First-principles data

compound & symmetry & system & method & remark & result \\
\hline
hexagonal gallium(III) nitride & - & palladium at the gallium position, neutral defect with 3 unpaired electrons, concentration 1 × 10²⁰ cm⁻³, directionally averaged & HSE06 (partly with r²SCAN force constants) + T-matrix and Boltzmann transport & the same calculation in r2SCAN missed its lab check; leaves out scattering by the defect's spin or reorientation & relative lowering of the 300 K lattice thermal conductivity 46 %; increase in thermal resistivity at 300 K 3.5 m K/kW \\
the gas-phase ligand exchange AlF3 + Ga(CH3)3 → Al(CH3)F2 + Ga(CH3)2F & - & - & r²SCAN-D4//ωB97X-D3(BJ) & not checked against measurements & enthalpy change from reactants to products at 298 K 30.0 kJ mol⁻¹ \\
reaction Rh(hfac)(CO)2(g) + 1/2 CH3OH(g) → Rh(s) + 1/2 Hhfac(g) + CF3CHO(g) + 1/4 C2H4(g) + 5/2 CO(g) & - & Hhfac: hexafluoroacetylacetone (enol), hfac: hexafluoroacetylacetonate & ωB97M(2) with measured sublimation enthalpies & the same calculation in ωB97M-V missed its lab check & heat of reaction at 298 K (ΔH) 1.59 eV \\
Cl-terminated Ge(100)-(2×1) (one Cl on each dimer atom) after adsorption of 1.6 O per nm² & - & reaction 1/2 O2(g) → O(surface), surface area of 1.28 nm² per cell & rev-vdW-DF2//r²SCAN+rVV10 & r2SCAN+rVV10 missed its lab check on metals; a rebuilt layer, which a real surface needn't reach & mean reaction energy between zero coverage and this coverage -2.38 eV; mean reaction energy between 0.8 nm⁻² and this coverage -2.38 eV \\
OH–Si(111) with 100% coverage of the atop sites & - & In atom (in C2H6In; bonded to 2 C, and to O of the surface) of reacted InMe3 (split into C2H7InO (with OH from the slab, with no bond to the surface) and CH3 (on Si)), surface concentration Γ = 0.87 nm⁻² & PBEsol ΔSCF on r²SCAN+rVV10 geometries & not checked against measurements; an idealized termination; other products may be lower; less sure, as electrons probably drifted into a level that the hole pulls down & ΔCEBE(In 3d5/2) relative to In bonded to 3 C in gas-phase InMe3 -0.40 eV \\
gaseous Pt(CH3CH2O)Cl(CO)2 & - & - & ωB97X-D3(BJ) & - & μ 3.75 D \\
V_O+NH defect near the interface of orthorhombic-phase Hf0.5Zr0.5O2(100) on amorphous Al2O3 & - & z = 0.7 Å into amorphous Al2O3, with z = 0 at interface 1 & r2SCAN meta-GGA & one site in one model; a lower structure may be missing; not checked against measurements & EB vs. free NH radical, positive if bound, constant charge +2 0.89 eV; binding energy (positive if bound) relative to a free NH radical (Fermi level at the VBM of orthorhombic Hf0.5Zr0.5O2) 0.89 eV; binding energy (positive if bound) relative to a free NH radical (Fermi level at mid-gap of orthorhombic Hf0.5Zr0.5O2) 3.24 eV \\
amorphous HfO2 on amorphous InGaZn4O7 & - & Ga atom (bonded to 4 O at 1.83 to 1.94 Å; 2.8 Å from the defect's centre; 4.4 Å into the amorphous InGaZn4O7 from the interface) at an O vacancy (charge +2; 2.7 Å into the amorphous InGaZn4O7 from the interface) in a stack & r²SCAN ΔSCF on HSE06 geometries & atoms' shifts narrowly missed their lab check; one small model of the interface; includes a wider rearrangement of the stack & EB − ⟨EB⟩ for Ga 2p (average taken inside the amorphous InGaZn4O7 without the defect) 0.20 eV \\
diamond(111), with one H on each top C atom & - & etch step (*C)3CH + CH3(g) → (*C)3C• + CH4(g) (CH3• taking H), 0.88 nm² cell & HSE06-D3(BJ)//r²SCAN+rVV10 with a ωB97M-V cluster correction & r2SCAN+rVV10 missed its lab check on barriers; semilocal DFT tends to lower or remove radicals' barriers & E(TS) − E(adsorbed reactants) 0.54 eV; E(TS) − E(separated reactants) 0.43 eV; activation energy of the reverse reaction starting from the adsorbed products 0.80 eV \\
Ga-Zn-O in the amorphous phase (Ga:Zn at. ratio 1:1) & - & interstitial H (charge -1) & r2SCAN meta-GGA & not checked against measurements; a learned potential made the glass; with the core hole its sign may differ; some sites aren't minima in HSE06; some sites include a lasting rearrangement of the glass; most sites probably have a lower form & scatter (1σ) of the initial-state O 1s binding-energy shift among 34 sites, each averaged over the O within 4 Å of the defect, relative to the same atoms without it 0.10 eV \\
In-Zn-O in the amorphous phase (In:Zn at. ratio 1:1) & - & In atom (bonded to 5 O; 3.92 Å from the defect) at an O vacancy with one H 2.2 Å away (charge -1; as H on metal; the missing O was bonded to 2 In and 1 Zn; the metals nearest to the vacant site are In at 1.6 Å, In at 1.8 Å, Zn at 2.3 Å, In at 3.2 Å and In at 3.3 Å) & LAK on r²SCAN geometries & such values missed their lab check, which had only other elements; a learned potential made the glass; the structure isn't a minimum in HSE06; it may ionize in a larger cell; metals trap two of the electrons, and in HSE06 such forms are almost never as stable as charge +1 & ¹¹⁵In quadrupolar coupling constant C_Q -200 MHz \\
the gas-phase dissociative electron attachment e⁻ + 4-MeOC6H4NH2 → C6H6NO (SMILES Nc1ccc([O])cc1) + CH3⁻ & - & parent molecule: 4-methoxyaniline & CCSD(T)//ωB97X-D3(BJ) & not checked against measurements & minimum energy thermochemically required for the reaction at 0 K 2.40 eV \\
an O vacancy with added 2 H near the interface of amorphous Al2O3 on ZnO(11-20) & - & 0.5 Å into the ZnO from interface 1 & HSE06 hybrid DFT & one site in one model; the passivant doesn't stay bonded at the defect; this method missed its lab check & isotropic Zn-67 hyperfine coupling constant of the atom with the largest spin density, charge state +3 209.1 MHz \\
clean α-Al2O3(0001) surface & - & reaction Al* + 3 CH3SH(g) → Al vacancy holding 3 H + Al(SCH3)3(g) at a top Al atom (originally bonded to 3 O), surface area of 1.37 nm² per cell & r²SCAN+rVV10 & this method missed its lab check on which materials etch & energy of the overall reaction per atom removed 0.25 eV \\
reaction Co(iPr-amd)2(g) + Si2H6(g) → CoSi2(s) + 2 CH3CH(CH3)NCCH2(g) + 2 CH3CN(g) + C2H4(g) + 6 H2(g) & - & iPr-amd: N,N'-diisopropylacetamidinate & ωB97M(2) with measured sublimation enthalpies and rev-vdW-DF2's formation energy of the solid & the same calculation in ωB97M-V missed its lab check & heat of reaction at 298 K (ΔH) 4.20 eV \\
Mo substituting for Ni at the Σ3 (112)[1-10] symmetric tilt grain boundary in NiAl with the CsCl structure & - & one solute per 0.80 nm² of boundary area & r2SCAN meta-GGA & not checked against measurements & solute binding energy at the most stable site relative to a substitutional site in bulk NiAl, negative if bound -0.32 eV \\
SiH3N(CH3)2(ads) → N(CH3)2(ads) + SiH3(ads) on Si-terminated TiSi2(111) (C54 phase) precovered with 13.2×10¹⁴ F atoms/cm² & - & in-plane cell area 1.36 nm² & optB88-vdW//rev-vdW-DF2 & the same calculation in rev-vdW-DF2 missed its lab check on clean surfaces' barriers; the surface itself rearranges; the layer rearranges into a lower form than its reference; it may split as it lands; the layer has a lower arrangement that the search missed; the barrier may be too high, as the path starts above the reactants' lowest state; counts from the reactant's rearranged layer; the top may be too high, as its layer is in a higher form than the reactant's; the search may have missed a lower arrangement of the layer; may include a further rebuilding of the surface; the layer is metastable & activation energy from the adsorbed reactant 1.81 eV \\
a shorted capacitor of polar (Pca21) ZrO2 (001) between Mo(110) electrodes & - & 8 cation planes thick, bcc Mo strained to fit the film, abrupt single-domain model, polarization counted from cubic fluorite, with 1 O added for each outermost cation at its top interface, polarized toward the top interface & r²SCAN+rVV10 & not checked against measurements & ratio of the out-of-plane polarization in the middle of the film to that of the bulk 99 % \\
ordered Hf0.5Zr0.5O2 & Pc & complex formed by yttrium at the zirconium position and yttrium at the hafnium position, ferroelectric orthorhombic phase with alternating (001) planes of Hf and Zr, q = 0 & r2SCAN meta-GGA & such values missed their lab check & initial-state O 1s core-level binding energy shift relative to the pristine crystal for an atom 3.0 Å from the defect center -0.33 eV; initial-state O 1s core-level binding energy shift relative to the pristine crystal for an atom 3.1 Å from the defect center -0.14 eV; initial-state O 1s core-level binding-energy shift relative to the perfect crystal (single atom 3.5 Å from the defect center, lower value of the 2 inequivalent sites at that distance) -0.26 eV; O 1s BE shift vs. defect-free bulk in the initial-state approximation (single atom 3.5 Å from the defect centre, higher-valued of 2 environments at this distance) 0.03 eV; initial-state O 1s core-level binding energy shift relative to the pristine crystal for an atom 3.9 Å from the defect center -0.19 eV; initial-state O 1s core-level binding energy shift relative to the pristine crystal for an atom 4.0 Å from the defect center -0.29 eV \\
α-cristobalite SiO2(101) with 4.9 single silanols per nm² & - & etch step (*NH)2(*O)SiF + HF(g) + NH3(g) → (*NH)(*O)SiF2···*NH2 + NH3(g) (HF adding across the Si-N back bond, with NH3 as the proton's relay; NH in place of two of the site's O neighbours), 1.63 nm² cell & ωB97M-V//r²SCAN+rVV10 with a CCSD(T) cluster correction & not checked against measurements; a proton is already shared or passed in the adsorbed state & total co-adsorption energy of the two molecules in the initial state, negative for binding -1.22 eV \\
cation–anion codoped Pca2₁ ZrO2 (La on 3.12% of cation sites, H on 1.56% of anion sites) & - & zero external stress, one special quasi-random Zr31LaO63H cell, domain-wall-free switching with interchange of the spacer and polar layers & DFT-LDA & not checked against measurements & transition-state energy for polarization switching, relative to the initial polar state 45.5 meV per formula unit; energy difference between the reversed and initial states at fixed dopant positions 15.2 meV per formula unit; half of the polarisation reversal 2P_s along the c-axis 54.3 μC cm⁻² \\
GeS2 with an amorphous structure & - & one HCl molecule & r²SCAN+rVV10 & not checked against measurements; a learned potential made the glass; for the intact gas, which may also react with the glass & solution energy E_sol at the lowest-energy site (gas-phase reference, negative = bound, median over 5 simulation cells) -0.44 eV; incorporation energy with zero-point correction at the most stable site (from the free gas, negative if exothermic, median over 5 cells) -0.40 eV \\
an extra Ti atom in amorphous AlN & - & charge +1, Fermi level at mid-gap, mean over cells' lowest sites & DD-PBE0 on r²SCAN geometries & not checked against measurements; a learned potential made the glass; an electronic state is unsure & incorporation energy relative to an isolated Ti atom -4.48 eV \\
monoclinic HfO2(-111) with a hydroxylated surface of 2.3 μ1-OH and 2.3 bridging OH per nm², in which 3.1 OH per nm² were replaced by Br & - & recoil ejection of HfBr from the surface, 23.82 eV recoil along the outward surface normal applied to HfBr as a unit, bridging ligands included, 5 Hf-O, 1 Hf-Br and 1 Br-Hf surface bonds, Hf 2.05 Å beneath the topmost atom, 1.31 nm² supercell, T = 0 K, single MD trajectory, fragment taken as the kicked atoms with any ligands carried along, less any that detached & r²SCAN molecular dynamics & - & perpendicular kinetic energy of the ejecting fragment, t = 127.3 fs 1.51 eV; perpendicular kinetic energy of the ejecting fragment, t = 182.8 fs 0.65 eV; perpendicular kinetic energy of the ejecting fragment, t = 238.3 fs 1.87 eV; perpendicular kinetic energy of the ejecting fragment, t = 284.8 fs 1.90 eV \\